[r2SCAN+rVV10 with HSE06 band edges] P-6m2 NbN(10-11) on P-3m1 Ag2BaS2(0001) (remark: this method failed a lab check: a barrier's change between two metals on one substrate): Ec − EF at the interface = -0.0765 eV, EF − Ev at the interface = 2.06 eV
[r2SCAN+rVV10] tetragonal CuInS2(110) covered by tetragonal BaSrTi2O6(100) [perovskite (110)]: interface separation energy = 0.800 J/m^2, shortest interatomic distance across the interface = 2.07 angstrom, interface dipole Δ = -1.25 eV
[r2SCAN+rVV10 with HSE06 band edges] 1L WS2 supported on Sb(0001) (remark: this method failed a lab check: a barrier's change between two contacts, against spectra): Ec − EF at the interface = 0.371 eV, EF − Ev at the interface = 1.70 eV
[r2SCAN+rVV10] hexagonal MoSe2(0001) covered by rhombohedral ZnTiO3(0001): interface separation energy = 0.475 J/m^2, shortest interatomic distance across the interface = 2.83 angstrom, interface dipole Δ = 0.552 eV
[HSE06 + spin-orbit coupling] interface of InAs with In0.5625Ga0.4375As0.5Sb0.5, (001) orientation, at the in-plane lattice constant of InAs: conduction band offset of In0.5625Ga0.4375As0.5Sb0.5 with respect to InAs = 0.368 eV, valence band offset of InAs with respect to In0.5625Ga0.4375As0.5Sb0.5 = -0.368 eV, calculated band gap of InAs = 0.300 eV, calculated band gap of In0.5625Ga0.4375As0.5Sb0.5 = 0.300 eV
[r2SCAN+rVV10 with HSE06 band edges] orthorhombic CaAg(010) contact to orthorhombic SrCO3(001) (remark: this method failed a lab check: a barrier's change between two metals on one substrate): Ec − EF at the interface = 0.811 eV, EF − Ev at the interface = 5.59 eV
[r2SCAN+rVV10] Fm-3m ThO2(110) on P31c Si3N4(10-10): interface separation energy = 2.25 J/m^2, shortest interatomic distance across the interface = 1.63 angstrom, interface dipole Δ = -2.85 eV
[r2SCAN+rVV10 with HSE06 band edges] hexagonal ZrB2(11-20) contact to tetragonal ZrO2(001) (remark: this method failed a lab check: a barrier's change between two metals on one substrate): Ec − EF at the interface = 1.68 eV, EF − Ev at the interface = 4.02 eV
[r2SCAN] TlLaF4 (P4/mmm), (001) surface: valence band maximum below the vacuum level = 6.4 eV
[r2SCAN+rVV10] 1L phosphorene supported on Sn(101): unrelaxed separation energy per unit area = 0.444 J/m^2, equilibrium interlayer distance deq = 3.10 angstrom, work function Φ of the contact = 4.18 eV, vacuum level (VL) shift due to the added sheet = 0.281 eV
[r2SCAN+rVV10 with HSE06 band edges] tetragonal Na2HgO2(110) covered by cubic InP(110): valence band offset of InP with respect to Na2HgO2 = 2.55 eV, conduction band offset of InP with respect to Na2HgO2 = 1.14 eV
[r2SCAN+rVV10] rutile CoF2(100) covered by hexagonal NbN(10-11), fit 3 (remark: this method failed a lab check: work of separation): interface separation energy = 2.43 J/m^2
[r2SCAN+rVV10] Fd-3m HfMo2(100) on P-3m1 Sb2Te(0001): interface separation energy = 3.03 J/m^2, shortest interatomic distance across the interface = 2.81 angstrom, CPD = -0.582 eV
[r2SCAN+rVV10] orthorhombic BiVO4(010) covered by X1-La2SiO5(100): interface separation energy = 0.961 J/m^2, shortest interatomic distance across the interface = 2.22 angstrom, interface dipole Δ = -1.74 eV
[r2SCAN+rVV10] cubic GaAs(100) covered by tetragonal SrMoO4(001): interface separation energy = 0.807 J/m^2, shortest interatomic distance across the interface = 2.08 angstrom, interface dipole Δ = -1.08 eV
[r2SCAN] Hf4C3N (R-3m): net spin moment = 0.0 μB/atom